the Ru adatom on Al-terminated CsCl-type RuAl(210), ideal cut, lowest-energy termination | PBEsol (remark: the same calculation in r2SCAN missed its lab check on pure metals' adatoms; its lowest form is Ru on Al's site plus Al adatom; a lower path may exist; uses lower magnetic states in which it wasn't relaxed) | diffusion barrier Em perpendicular to [001] 2.35 eV | activation energy Q for diffusion transverse to [001], formation plus migration, at exact stoichiometry and 300 °C 3.53 eV | migration barrier across [001] relative to the lowest metastable state on the path 2.00 eV
diffusion of the Si vacancy in bulk Pnma NiSi | r2SCAN (remark: this method missed its lab check) | migration barrier Em 0.96 eV